First-principles data

DFT-HSE06 run on Zr2TiNi4Sb4 in No. 121, neutral antisite titanium on the zirconium sublattice (Ti_Zr), 33-atom cell finished: calculated largest gap near E_F = 0.725 eV, calculated energy gap between occupied and unoccupied states = 0.725 eV
DFT-PBEsol run on La3SbO7 in No. 63, neutral hydrogen interstitial (H_i), 44-atom cell finished: calculated largest gap near E_F = 2.203 eV, calculated energy gap between occupied and unoccupied states = 0.017 eV
optPBE-vdW run on PbBiO2F in P21/m finished: calculated largest gap near E_F = 2.283 eV, calculated energy gap between occupied and unoccupied states = 2.283 eV
DD-RSH-CAM run on MgPtO3 in No. 161, substitutional zinc on the magnesium site (Zn_Mg), 1 in 8 finished: calculated largest gap near E_F = 3.062 eV, calculated energy gap between occupied and unoccupied states = 3.062 eV
rVV10 run on CaSn2O3 in Pnma, N substituting for O (site 2 of 2), 8.33% N finished: calculated largest gap near E_F = 1.078 eV, calculated energy gap between occupied and unoccupied states = 0.183 eV
SOGGA11 run on CdSnGe2O7 in Imma, Si substituting for Ge (site 1 of 2), 1 in 8 finished: calculated largest gap near E_F = 1.434 eV, calculated energy gap between occupied and unoccupied states = 1.434 eV
DFT-HSE06 run on SrPbTeO6 in P312 finished: calculated largest gap near E_F = 3.357 eV, calculated energy gap between occupied and unoccupied states = 3.357 eV
DFT-HSE06 run on La2FeAlO6 in No. 12, substitutional manganese on the iron site (Mn_Fe), 1 in 4 (remark: not the ground state) finished: calculated largest gap near E_F = 2.602 eV, calculated energy gap between occupied and unoccupied states = 2.602 eV, total magnetic moment per cell = 19 μB, maximum local spin moment = 4.152 μB
PBEsol+D3(BJ) run on ordered Ga0.5Al0.5Se0.5S0.5 in No. 164 finished: calculated largest gap near E_F = 1.137 eV, calculated energy gap between occupied and unoccupied states = 1.137 eV
r2SCAN+D4 run on Rb3NaBe2F8 in P-3m1, neutral Na interstitial, 28-atom cell finished: calculated largest gap near E_F = 6.858 eV, calculated energy gap between occupied and unoccupied states = 0.000 eV
DFT-HSE06 run on Mg2Zn4S5Se in Cm, neutral Cu interstitial, 36-atom cell finished: calculated largest gap near E_F = 2.886 eV, calculated energy gap between occupied and unoccupied states = 0.000 eV
RS-DDH run on Mg2CdTe3 in No. 9 finished: calculated largest gap near E_F = 2.914 eV, calculated energy gap between occupied and unoccupied states = 2.914 eV